[r²SCAN] (2 1 1)-oriented AgF4Li surface (space group C2/c): surface energy per unit area = 0.34 J/m2
[r²SCAN] Mn2Fe2AlB4 (space group Immm), (121) surface: surface energy per unit area = 2.14 J/m2